1. triclinic C$_6$H$_2$B$_2$Cl$_2$O$_4$ (P$\bar{1}$), pressure: 4 GPa: DD-RSH-CAM calculated smallest direct gap 5.853 eV